Zn2Mg2SeTe3 in R3m, No. 160, +1% uniaxial strain along [11-20]; HSE06; calculated band gap Eg 2.4 eV
Sr2GaO4 in I4/mmm, on the lattice of Sr2AlO4; PBEsol; calculated band gap Eg 0.0 eV
HfZrPtS6 in Cm, No. 8, on the lattice of HfZrPtSe6; HSE06; calculated band gap Eg 2.0 eV
NbPd4 in I4/m, No. 87, -1.5% biaxial strain in the (001) plane, other dimensions held; PBEsol; calculated band gap Eg 0.0 eV